DFT results

We ran r2SCAN+rVV10 on orthorhombic Cs2LiTlBr5 in Cmc21 and found that its Vzz at the Li nucleus is 0.16 ×10²¹ V/m², its asymmetry parameter of the electric field gradient at Li is 0.46, its abs(CQ) for Li is 0.156 MHz, its highest Li NQR frequency is 0.081 MHz, its Vzz at the Tl nucleus is 4.96 ×10²¹ V/m² and its asymmetry parameter of the electric field gradient at Tl is 0.16.